Calculated properties

PBEsol gives ordered Sn0.75Si0.25S2 [P-4] a polycrystalline transverse sound velocity of 1.709 km/s and a Debye temperature derived from elastic moduli of 190.5 K.

PBEsol gives Ba4ZrSnO8 [Cmmm] a polycrystalline transverse sound velocity of 2.999 km/s and a Debye temperature derived from elastic moduli of 391.7 K.

PBEsol+U gives ordered In0.5Ga0.5VO4 [C2/m] a polycrystalline transverse sound velocity of 3.288 km/s and a Debye temperature derived from elastic moduli of 469.4 K.

PBEsol gives LaMn2AlGaSi [P4mm] a polycrystalline transverse sound velocity of 2.922 km/s and a Debye temperature derived from elastic moduli of 375.4 K.

PBEsol gives Zr3GeO8 [C2/m] a polycrystalline transverse sound velocity of 4.233 km/s and a Debye temperature derived from elastic moduli of 616.8 K.

PBEsol gives CaLu2O4 [Cmcm] a polycrystalline transverse sound velocity of 2.852 km/s and a Debye temperature derived from elastic moduli of 401.7 K.

PBEsol predicts that SnHgS2 [R3m] has a polycrystalline transverse sound velocity of 1.431 km/s and a Debye temperature derived from elastic moduli of 163.2 K.

SevenNet-0 (machine-learned potential) gives SrMg2In3Pd2 [Cm] a polycrystalline transverse sound velocity of 1.548 km/s and a Debye temperature derived from elastic moduli of 181.7 K.

PET-OMat-S (machine-learned potential) predicts that ordered HfTe0.75Se0.25 [C2] has a polycrystalline transverse sound velocity of 2.300 km/s and a Debye temperature derived from elastic moduli of 269.8 K.

MACE-MPA-0 (machine-learned potential) predicts that GaBiTeSe [Cm] has a polycrystalline transverse sound velocity of 1.415 km/s and a Debye temperature derived from elastic moduli of 151.5 K.

PBEsol gives Zr2Pt [Immm] a polycrystalline transverse sound velocity of 2.378 km/s and a Debye temperature derived from elastic moduli of 295.3 K.

PBEsol gives ordered AuAlSTe0.5Se0.5 [P1] a polycrystalline transverse sound velocity of 1.579 km/s and a Debye temperature derived from elastic moduli of 182.8 K.

PBEsol predicts that ordered Ba0.25Sr0.75Te [Cmmm] has a polycrystalline transverse sound velocity of 2.018 km/s and a Debye temperature derived from elastic moduli of 199.4 K.

MACE-MPA-0 (machine-learned potential) gives CoRh2Ni3Zn6 [Immm] a polycrystalline transverse sound velocity of 2.362 km/s and a Debye temperature derived from elastic moduli of 338.4 K.

SevenNet-l3i5 (machine-learned potential) gives ordered Ta0.5Nb0.5W4Mo [P-1] a polycrystalline transverse sound velocity of 2.158 km/s and a Debye temperature derived from elastic moduli of 285.6 K.

PBEsol predicts that Fr6H2Br3Cl [Cm] has a polycrystalline transverse sound velocity of 1.021 km/s and a Debye temperature derived from elastic moduli of 96.83 K.

SevenNet-l3i5 (machine-learned potential) gives ordered CdAlSi0.5Ge0.5N3 [P1] a polycrystalline transverse sound velocity of 3.951 km/s and a Debye temperature derived from elastic moduli of 572.2 K.

PBEsol predicts that Ag3Si [Pmm2] has a polycrystalline transverse sound velocity of 1.537 km/s and a Debye temperature derived from elastic moduli of 205.3 K.

optB88-vdW predicts that LiVS3 [Cm] has a polycrystalline transverse sound velocity of 1.911 km/s and a Debye temperature derived from elastic moduli of 229.1 K.

PET-MAD-S 1.6 (machine-learned potential) predicts that ordered Na1.5Li1.5H2At [C222] has a polycrystalline transverse sound velocity of 1.711 km/s and a Debye temperature derived from elastic moduli of 216.4 K.

PBEsol predicts that SnSi4C5 [I-4] has a polycrystalline transverse sound velocity of 6.106 km/s and a Debye temperature derived from elastic moduli of 893.9 K.

PBEsol predicts that Cd3BeSeTe3 [Pmm2] has a polycrystalline transverse sound velocity of 1.786 km/s and a Debye temperature derived from elastic moduli of 193.5 K.

EAM (force field) gives ordered Zr1.5Ti0.5Pd [Amm2] (remark: doubtful: it relaxed to a cell whose proportions differ from the given one's by over 8%) a polycrystalline transverse sound velocity of 1.867 km/s and a Debye temperature derived from elastic moduli of 232.3 K.

PBEsol predicts that ordered In0.4Ga0.2Al0.4As [I-4m2] has a polycrystalline transverse sound velocity of 2.639 km/s and a Debye temperature derived from elastic moduli of 300.0 K.

PBEsol+D3(BJ)-ATM predicts that ordered Ba0.5Sr0.5SnN2 [I-4] has a polycrystalline transverse sound velocity of 2.095 km/s and a Debye temperature derived from elastic moduli of 273.6 K.

PBEsol gives Ti2Sn2O7 [C2/m] a polycrystalline transverse sound velocity of 2.941 km/s and a Debye temperature derived from elastic moduli of 402.8 K.

PBEsol gives GaSbSSe3 [P1] a polycrystalline transverse sound velocity of 1.218 km/s and a Debye temperature derived from elastic moduli of 134.5 K.

PBEsol gives RbLiHgTe2 [Cmme] a polycrystalline transverse sound velocity of 1.050 km/s and a Debye temperature derived from elastic moduli of 109.0 K.

PBEsol gives CrCo2 [Fmmm] (remark: doubtful: it relaxed to a cell whose proportions differ from the given one's by over 8%) a polycrystalline transverse sound velocity of 3.872 km/s and a Debye temperature derived from elastic moduli of 591.7 K.

PET-OMAD-S (machine-learned potential) gives Rh3MgIn2 [P-3m1] a polycrystalline transverse sound velocity of 2.730 km/s and a Debye temperature derived from elastic moduli of 362.2 K.

PBEsol gives MgP2 [Pna2_1] a polycrystalline transverse sound velocity of 3.204 km/s and a Debye temperature derived from elastic moduli of 376.7 K.

Stillinger-Weber (force field) predicts that ordered HgS0.25Te0.25Se0.5 [Cm] has a polycrystalline transverse sound velocity of 1.489 km/s and a Debye temperature derived from elastic moduli of 162.9 K.